DD-PBE0 on HSE06 geometries gives Co replacing Hf in monoclinic hafnium dioxide (P21/c) (q = 0, S = 5/2, approximately C1 symmetry) (remark: a lower, rearranged state exists) a net spin on all the Co atoms of 3.18 electrons, a net spin on all the Hf atoms of 0.00 electrons and a net spin on all the O atoms of 1.82 electrons.